Calculated properties

At the r²SCAN level, Ca2Ni4Al9Si5 (P-3m1, no. 164) shows a net magnetic moment μ of 0.0 μB/atom. At the GGA-PBEsol level, Cu2Be (I4/mmm, no. 139) shows a net magnetic moment μ of 0.0 μB/atom.